When Eu₃ClF₆ (No. 176) is calculated with r2SCAN, the bulk modulus B is 66 GPa.
When ZrAgRbS₃ (No. 63) is calculated with r2SCAN, the shear modulus is 24 GPa and the E is 60 GPa.